crystal & symmetry & system & theory & remark & result \\
\hline
Zr6C3O2 & C2/m & (110) surface, 9.4 Å film & r²SCAN & - & surface energy per unit area 2.57 J/m^2 \\
wolframite-type NiMoO4 & P2/c & Cr substituting for Ni, 1 in 4 & r2SCAN+rVV10 & not the ground state & total magnetization of the cell 8 Bohr magnetons; largest on-site spin moment 2.473 Bohr magnetons \\
Sc3Pd2Zn3 & P-62m & (10-10) surface, 6.0 Å film & r2SCAN+D3(BJ) & - & surface energy per unit area 1.85 J/m^2 \\
orthorhombic Ga₃N₂P & No. 44 & - & HSE & - & calculated largest energy gap near the Fermi level 1.037 eV; calculated energy gap between occupied and unoccupied states 1.037 eV \\